First-principles data

With GGA-PBEsol, we obtain for Sc₂YGdO₆ in Pmn2₁, #31 an average nearest-neighbor distance around Y (CN = 8) of 2.470 Å.